Computed values

Calculations on a neutral Bi vacancy defect in barium copper bismuth telluride (BaCuBiTe₃) (P1̄) (calculated in a cell of 36 atoms) with AM05 yield a calculated largest gap near EF of 1.012 eV and a calculated energy separation between the highest filled and lowest empty states of 0.000 eV.